Computed values

Crystal & Symmetry & Method & Remark & Result \\
\hline
spinel CdY$_2$S$_4$ & #227 & r2SCAN & - & hole mass (harmonic mean over directions) 0.567 m_e \\
CuPdNiZn & F-43m & PW91 & doubtful & density of states within about 0.2 eV of the Fermi level 0.236 states/eV per atom \\